Simulation summary

Q: What does r2SCAN, harmonic give for KCdAs [P6_3/mmc, no. 194] (element: K)?
A: The root-mean-square displacement of K along one axis at 298 K by r2SCAN is 0.152 Å.